DFT results

crystal & symmetry & theory & highest principal refractive index at 532 nm \\
\hline
Au1 La1 O3 & Pbcm & r2SCAN with the gap of HSE06, with independent particles & 2.53 \\